Calculated properties

Formula  Case  Method  Remark  Result
boron atom adsorbed on the Si termination of NiSi₂(111)  boron coverage of 2.0 nm⁻², most stable position  rev-vdW-DF2  -  lowest of the three vibrational frequencies of B (host atoms fixed) 453 cm^-1; ν_mid(B) (middle of 3 modes, fixed host) 455 cm^-1; largest of the three boron vibration frequencies in the rigid-lattice approximation 496 cm^-1
one boron atom introduced into the amorphous Ta₃₆Si₁₄N₅₀ structure  in one cell, at the most stable site, with nearby atoms Si 2.05, Si 2.15, Ta 2.29, Ta 2.44, Ta 2.59, Ta 2.63, Ta 2.69, Ta 2.92 Å away  r²SCAN  a learned potential made the glass  lowest of the three B vibrational frequencies with host atoms fixed 369 cm^-1; ν_2 of B (fixed host, ν_1 ≤ ν_2 ≤ ν_3) 494 cm^-1; highest of the three local vibrational mode (LVM) frequencies of B in the frozen host 648 cm^-1